DFT results

* 2H-CuAlO₂(11-20) surface (P6₃/mmc), 7.1 Å thick film: PBEsol mean distance to the nearest neighbour 1.834 Å, distance between the film's outermost nuclei 5.808 Å, shortest distance between two atoms 1.774 Å
* orthorhombic HfTaNbC₃(010) surface (Imm2), 9.0 Å thick film: r2SCAN+D3(BJ) work function 3.4 eV
* trigonal Ga₂AlP₂Sb(11-20) surface (P3m1), 4.1 Å thick film: PBE ionization energy 5.4 eV
* HfSnO4 (Cmmm), (100) surface, 6.8 Å film: PBEsol calculated smallest direct gap 1.833 eV
* cubic CoCuAl(110) surface (F-43m), 9.7 Å thick film: LDA (remark: doubtful) work function 4.8 eV
* orthorhombic KAuS (Cmcm), substitutional Bi impurity at the S site, 1 of 8 replaced: r2SCAN lattice constant a 6.390 Å, lattice constant b 7.937 Å, lattice constant c 6.790 Å, mean distance from the doped site to its 2 nearest neighbours 2.655 Å, change in volume per atom 4.064 %
* monoclinic Ti₃NbB₄ (Pm), neutral B-site vacancy (site 1 of 4), (010) biaxial strain ε = -2.4% (indexed on the ordered crystal's axes), 32 atoms per cell, elemental reference states: PET-OMAD-S (machine-learned potential) defect formation energy 3.1 eV
* orthorhombic HfTiSi₄(110) surface (F222), 8.4 Å thick film: PBEsol surface energy 2.4 J/m2
* trigonal Co₃Al₂Fe (P-3m1): PBE calculated band gap 0.0 eV
* face-centered cubic Pd(111) surface, 13.7 Å thick film: PET-OMat-S (machine-learned potential) surface energy 1.3 J/m2; vs measured: Pd (fcc, Fm-3m): mean surface energy = 2.1 J/m²
* orthorhombic Co₂Si(100) surface, 7.2 Å thick film: r2SCAN calculated band gap 0.0 eV; vs measured: bulk Co2Si (Pnma): band gap = 0 eV (metallic, no gap)
* Ti2N2ClBr (R3m), sheet, 1 layer: LDA cleavage energy 0.2 J/m2
* monoclinic Pt₂S₂SeTe (Pm), substitutional Bi impurity at the Te site, 1 of 8 replaced: PBE (remark: doubtful: the average over energy may be far from the value at the Fermi level itself, and can even change the other way) density of states within about 0.4 eV of the Fermi level 0.231 states/eV per atom
* D022 TiAl₃(100) surface (I4/mmm), 7.6 Å thick film: LDA work function 4.2 eV
* monoclinic Sb₄Se₃Te₃ (C2/m): PBEsol mean distance from Se to its 3 nearest neighbours 2.868 Å
* orthorhombic PdNiSi₂(100) surface (Pmn2₁), 5.1 Å thick film: PBEsol surface energy 1.7 J/m2
* In2AlP2As (P3m1), (11-20) surface, 8.3 Å film: PBEsol+D3 calculated band gap 1.4 eV
* In2AlN3 (Cmc21), (100) surface, 15.3 Å film: PBEsol ionization energy 5.3 eV
* hexagonal MgSe₂ (P6₃/mmc), substitutional Br impurity at the Se site, 1 of 16 replaced: r2SCAN lattice constant a 4.157 Å, lattice constant c 10.03 Å, mean distance from the doped site to its nearest neighbour 2.711 Å, change in volume per atom 1.291 %
* rhombohedral Y₃Pt₄ (R-3), substitutional In impurity at the Pt site (site 1 of 3), 1 of 16 replaced: PET-MAD-S 1.6 (machine-learned potential) substitution energy 2.1 eV
* trigonal WMoS₂Te₂ (P3m1), substitutional Fe impurity at the W site, 1 of 4 replaced: rev-vdW-DF2 lattice constant a 3.351 Å, lattice constant c 13.02 Å, mean distance from the doped site to its 6 nearest neighbours 2.513 Å, change in volume per atom -0.368 %
* cubic Nb₆SnPb (Pm-3), substitutional Zn impurity at the Sn site, 1 of 4 replaced: PBEsol lattice constant a 5.262 Å, mean distance from the doped site to its 12 nearest neighbours 2.866 Å, change in volume per atom -0.982 %
* monoclinic Ga₄AlAs₅ (Cm), neutral As-site vacancy (site 3 of 5), cell size N_atoms = 30: LDA mean outward shift of the defect site's first shell of neighbours -0.298 Å, largest shift of a host atom 0.352 Å
* Sb₂OS₂, nanosheet: HSE06+D3(BJ) ionization energy 5.9 eV
* monoclinic Zn₃S₂Se (Cm): PBE0 calculated widest gap near the Fermi level 3.559 eV, calculated gap between filled and empty levels 3.559 eV
* cubic IrRhZnGe(110) surface (F-43m), 8.6 Å thick film: AM05 density of states within about 0.2 eV of the Fermi level 0.520 states/eV per atom
* orthorhombic CoP(100) surface, 10.0 Å thick film: PBE work function 5.1 eV
* CdZn2S3 (I-4m2), In substituting for Cd, 1 in 5: PBE lattice constant a 3.960 Å, lattice constant c 17.08 Å, mean distance from the doped site to its 4 nearest neighbours 2.608 Å, change in volume per atom 1.414 %
* trigonal PtSeTe(11-20) surface (P3m1), 3.9 Å thick film: PBEsol surface energy 0.7 J/m2
* monoclinic Mg₂AlIn (P2/m), neutral Al on the Mg site (next to 4 Al, 2 In and 6 Mg), cell size N_atoms = 32: PBE density of states within about 0.4 eV of the Fermi level 0.401 states/eV per atom
* KNiPS4 (P42/mnm), Ca substituting for K, 1 in 4: PBEsol (remark: doubtful: the moment doesn't fit the electron count, so bands are partly filled on this k-mesh) net spin moment of the cell 0.777 μB, largest spin moment on one atom 0.172 μB
* 2H delafossite CuGaO₂, substitutional Zn impurity at the Ga site, 12.5% Zn-doped: PBE lattice constant a 3.036 Å, lattice constant c 11.53 Å, mean distance from the doped site to its 6 nearest neighbours 2.096 Å, change in volume per atom 0.657 %